According to RPBE on rescaled r²SCAN geometries, the nitrogen interstitial (Nᵢ) in titanium [P6₃/mmc] (lowest-energy site, N coordinated by 6 Ti, relative to gas-phase N₂) (remark: the same calculation in r2SCAN missed its lab check on heats of solution) has a solution energy (without zero-point energy) of -3.39 eV and a solution energy (with zero-point energy from r2SCAN) of -3.36 eV.